4H-CSi (space group P6_3mc), aluminum at the silicon position neighboring boron at the carbon position, 4H polytype, charge +1, spin 1/2, on the hexagonal site of Si and the quasi-cubic site of C, about Cs symmetry, nucleus: Si with 3 C at 1.87 to 1.90 Å and 1 B at 1.93 Å, 1.93 Å from the atom with the most spin; r2SCAN on HSE06 geometries (remark: this charge is never the stable one; probably depends on the cell's size; a mean over unlike nuclei or directions; the isotropic part lacks core polarization); isotropic ²⁹Si hyperfine coupling a 11.8 MHz; axial ²⁹Si hyperfine coupling b (A∥ = a + 2b) 0.52 MHz